Within DFT (LDA), K$_2$MnSe$_2$ in Ibam (remark: not the ground state) is found to have a max. atomic spin moment m$_s$ of 4.319 Bohr magnetons.

Within vdW-DF-cx, Y substituting for Ti in anatase TiO2 in I41/amd (1 in 18) is found to have a total magnetization of the cell of 1 Bohr magnetons and a max. atomic spin moment m$_s$ of 0.176 Bohr magnetons.